HSE predicts that NASICON-type NaTi₂(AsO₄)₃ has a calculated E_g of 4.32 eV.
In experiments on Sr(IO3)2 (P-1), the formation enthalpy is -1.1737 eV/atom (298 K). r2SCAN+rVV10 gives Sr(IO3)2 [Fdd2] a ΔE_f of -1.17 eV per atom.